IrSi2 in I4/mcm by HSE06 → mean atomic volume 14.1 Å3/atom